compound; space group; case; theory; remark; result
wurtzite GaN; P63mc; C on Ga's site next to Sn on Ga's site; DFT-HSE06; -; "total magnetic moment in charge state +2 0 μB; total magnetic moment in charge state 0 0 μB"
CsNiCl3-type CsCdBr₃; -; interstitial Cs; r2SCAN+rVV10 with HSE06 band edges; further charges may be stable; "(+1/0) donor level above the valence band 2.92 eV; (+1/0) donor level below the conduction band 1.20 eV"
NASICON-type SrZr₄(PO₄)₆; -; interstitial Zr; r2SCAN with HSE06 band edges; further charges may be stable; "zero-phonon line for hole capture in charge state +2 3.57 eV; Franck–Condon shift for hole capture at charge +2 1.05 eV; emission maximum assuming radiative hole capture by a center of charge +2 2.52 eV; emission FWHM at room temperature for hole capture in charge state +2 0.70 eV"
stibioclaudetite (SbAsO₃); -; O-site F, Wyckoff position 4e at (0.02, 0.59, 0.67); r2SCAN+rVV10 with HSE06 band edges; -; "(+1/-1) transition level above the valence band 2.83 eV; (+1/-1) transition level below the conduction band 1.67 eV"
HfTiCu₂Si₄(112) surface; P4mm; Si termination above HfSi₂; DFT-r2SCAN; -; vacuum work function 4.40 eV
Cu₂Al₂SeS₃; C2; antisite Cu on the Al sublattice; DFT-HSE06; -; "(0/-1) acceptor level above the valence band 0.39 eV; (0/-1) acceptor level below the conduction band 2.46 eV; (-1/-2) double acceptor level above the valence band 1.30 eV; (-1/-2) double acceptor level below the conduction band 1.55 eV"
Ti₃AlO(001) surface; Cmcm; Ti termination above O; DFT-r2SCAN; -; vacuum work function 3.55 eV
LuNi₄Cd(111) surface; F4̄3m; a half layer of Cd termination above Ni; DFT-r2SCAN; -; vacuum work function 4.07 eV